Simulation summary

Task: estimate the r2SCAN meta-GGA result for Mg2Pd6P (space group Immm).
Answer: per-atom electron population of the occupied Pd(4d) states 9.4, Pd 4d-band center vs. EF (occupied states) -3.38 eV, per-atom electron population of the occupied P(3p) states 3.4 and P 3p-band center vs. EF (occupied states) -6.05 eV